{"formula": "Os₃O₆BrCl₅", "sg": "No. 42", "xc": "MACE-MPA-0 (machine-learned potential)", "remark": "doubtful: it includes the strain energy of another functional's geometry", "alloy formation enthalpy from the I4/mmm parent compounds OsO₂Cl₂ and OsO₂Br₂ [meV atom⁻¹]": -0.748}